{"compound": "HBr adsorbed on Br-precovered (7.2 nm⁻²) Al-terminated Al3Ta(110)", "system": "1.4 nm² surface supercell", "method": "rev-vdW-DF2", "remark": "the surface itself rearranges; the layer has a lower arrangement that the search missed; may include a further rebuilding of the surface", "net Bader charge on the adsorbate [e]": -0.04, "work function change on adsorption [eV]": 0.21, "highest harmonic wavenumber of the adsorbate [cm-1]": 2320}